Task: estimate the r²SCAN+rVV10 result for rhombohedral ScZnInO4 [R3m, #160].
Answer: lowest optical phonon at the zone centre (negative if imaginary) 82.13 cm⁻¹

Task: estimate the SevenNet-l3i5 (machine-learned potential) result for rhombohedral Ru2IrNiSi8 [R3m, #160].
Answer: lowest optical phonon at the zone centre (negative if imaginary) 51.10 cm⁻¹

Task: estimate the MACE-MPA-0+D3(BJ) (machine-learned potential) result for tetragonal KScHf2O6 [P4/mmm, #123].
Answer: lowest optical phonon at the zone centre (negative if imaginary) -312.8 cm⁻¹

Task: estimate the MACE-MPA-0 (machine-learned potential) result for ilmenite-type MgSnO3.
Answer: lowest optical phonon at the zone centre (negative if imaginary) 144.4 cm⁻¹

Q: What does PBE give for tetragonal RbNaHI [P4mm, #99] (+2% uniaxial strain parallel to [001])?
A: The lowest optical phonon at the zone centre (negative if imaginary) is 35.15 cm⁻¹, the mean electronic relative permittivity is 2.758, the long-wavelength refractive index (mean over directions) is 1.661 and the birefringence (extraordinary less ordinary index) is -0.056.

Q: What does PBEsol give for rhombohedral ordered Sn0.25Si0.75 [R3m, #160] (using the GeSi3 cell parameters)?
A: The lowest optical phonon at the zone centre (negative if imaginary) is 37.14 cm⁻¹.

Q: What does PBEsol give for cubic Na3Bi?
A: The lowest optical phonon at the zone centre (negative if imaginary) is 74.73 cm⁻¹.

Task: estimate the r²SCAN result for In3GaTe4 [Cmmm].
Answer: lowest optical phonon at the zone centre (negative if imaginary) 37.94 cm⁻¹

Q: What does SevenNet-0 (machine-learned potential) give for cubic Ba4Sn3PbO12 [Im-3m, #229]?
A: The lowest optical phonon at the zone centre (negative if imaginary) is 19.14 cm⁻¹.

Q: What does PBEsol give for trigonal ordered AuCl0.5Br0.5 [P3m1, #156]?
A: The lowest optical phonon at the zone centre (negative if imaginary) is -43.99 cm⁻¹.

Task: estimate the PBEsol result for TiN (+1% uniaxial strain parallel to [001]).
Answer: lowest optical phonon at the zone centre (negative if imaginary) 504.6 cm⁻¹

Q: What does PBE+D3(BJ) give for InAs (under +4.5% shear between [001] and [110])?
A: The lowest optical phonon at the zone centre (negative if imaginary) is 207.9 cm⁻¹.

Task: estimate the MACE-MPA-0 (machine-learned potential) result for monoclinic InCu7O4 [C2/m, #12].
Answer: lowest optical phonon at the zone centre (negative if imaginary) 36.90 cm⁻¹

Task: estimate the rigid-ion Morse (force field) result for monoclinic MgGeO3 [C2/m, #12].
Answer: lowest optical phonon at the zone centre (negative if imaginary) 112.6 cm⁻¹

Q: What does MACE-MPA-0 (machine-learned potential) give for hexagonal InScO3 [P6_3/mmc, #194]?
A: The lowest optical phonon at the zone centre (negative if imaginary) is 67.32 cm⁻¹.

Q: What does PET-OMat-S (machine-learned potential) give for 4H-SiC (biaxially strained by +2.25% in the (0001) plane, cell otherwise fixed)?
A: The lowest optical phonon at the zone centre (negative if imaginary) is 191.9 cm⁻¹.